DFT results

Within PBEsol ΔSCF on HSE06 geometries, a Ga atom (bonded to 4 O at 1.84 to 1.90 Å; 2.0 Å from the defect's centre; 1.8 Å into the amorphous InGa3Zn2O8 from the interface) at C on O's site with added H (charge +7; 2.9 Å into the amorphous InGa3Zn2O8 from the interface) in a stack of amorphous HfO2 on amorphous InGa3Zn2O8 (remark: atoms' shifts narrowly missed their lab check; one small model of the interface; includes a wider rearrangement of the stack; an unsure alignment; atoms move off their sites) is found to have a Ga 2p binding energy shift relative to the average inside the defect-free amorphous InGa3Zn2O8 of 1.30 eV, a ΔE_init(Ga 2p) relative to the mean binding energy inside defect-free a-InGa3Zn2O8 of 1.24 eV and a final-state contribution to the Ga 2p core-level shift relative to the mean line inside defect-free amorphous InGa3Zn2O8 of 0.06 eV.
A Ga atom (with a share of the trapped electrons; neighbours O at 1.93, 1.96 and 2.03 Å; nearest metal Zn at 2.43 Å; 2.77 Å from the defect) at interstitial H (charge -1; as a hydroxyl; nearest metals Zn at 2.4 Å, Zn at 2.6 Å, Zn at 2.7 Å, Zn at 2.7 Å and Zn at 2.7 Å) in amorphous Ga-Zn-O with Ga:Zn = 1:5 was studied in LAK ΔSCF on r2SCAN geometries (remark: not checked against measurements; a learned potential made the glass; metals trap two of the electrons, and in HSE06 such forms are almost never as stable as charge +1; includes a lasting rearrangement of the glass; without the cell's charged background, about 0.2 eV higher per unit of positive charge), where its EB(Ga 2p) − ⟨EB(Ga 2p, defect-free film)⟩ equals -0.30 eV.
A Ga atom (neighbours O at 1.84, 1.84 and 1.88 Å; H at 1.55 Å; nearest metal Zn at 3.01 Å; 1.55 Å from the defect) at an O vacancy with one H 3.9 Å away (charge -1; as H on metal; the missing O was bonded to 2 Ga and 2 Zn; the metals nearest to the vacant site are Ga at 1.4 Å, Ga at 1.7 Å, Ga at 2.1 Å, Ga at 3.0 Å and Ga at 3.6 Å) in amorphous Ga-Zn oxide (Ga:Zn = 5:1) was studied in LAK ΔSCF on r2SCAN geometries (remark: not checked against measurements; a learned potential made the glass; metals trap two of the electrons; without the cell's charged background, about 0.2 eV higher per unit of positive charge), where its EB(Ga 2p) − ⟨EB(Ga 2p, defect-free film)⟩ equals -0.36 eV.
Re_Ga in GaP (charge 0, atom: Ga with 4 P at 2.36 to 2.38 Å, 3.9 Å from the defect) was studied in r2SCAN ΔSCF (remark: such values missed their lab check, which had only other elements; one k-point can split like atoms by about 0.3 eV), where its ΔEB(Ga 2p) relative to the perfect crystal equals -0.12 eV, its initial-state Ga 2p binding-energy shift with respect to the pristine crystal equals -0.04 eV and its screening contribution to the Ga 2p binding-energy shift with respect to the pristine crystal equals -0.08 eV.